{"compound": "SnInCo₂Fe₈", "space_group": "I4/mmm", "method": "PET-OMat-S (machine-learned potential)", "elastic stiffness constant C44 [GPa]": 83.14, "Hill-averaged Poisson ratio": 0.239, "longitudinal sound speed in the polycrystalline material [km/s]": 4.536, "transverse sound velocity v_t of the polycrystalline aggregate [km/s]": 2.658, "elastic Debye temperature θ_D [K]": 374.4}
{"compound": "Cs₃BS₃", "space_group": "P6₃/m", "method": "MACE-MPA-0 (machine-learned potential)", "elastic stiffness constant C44 [GPa]": 3.37, "highest phonon frequency at q = 0 for the cell used in the calculation [1/cm]": 739.2, "Hill-averaged Poisson ratio": 0.257, "longitudinal sound speed in the polycrystalline material [km/s]": 2.042, "transverse sound velocity v_t of the polycrystalline aggregate [km/s]": 1.168, "elastic Debye temperature θ_D [K]": 103.0}